Q: What does DFT-r2SCAN give for the La2O3(100) surface (Pbcn, #60)?
A: The E_vac − E_VBM is 3.92 eV.

Task: estimate the DFT-r2SCAN result for the PdNb9As7(11-20) surface (P-6, #174).
Answer: specific surface energy 1.79 J/m^2

Q: What does DFT-r2SCAN give for TiBa3N3 (P6_3/m, #176) (remark: the magnetic order is undecided)?
A: The site magnetic moment (max.) is 0.14 Bohr magnetons, the spontaneous magnetization is 0.03 T and the unsigned degree of spin polarisation at EF is 31 %.

Q: What does r2SCAN+rVV10 give for CrBi2S4 (Pnma, #62) (remark: the magnetic order is undecided)?
A: The magnetic moment is 0.44 μB per atom.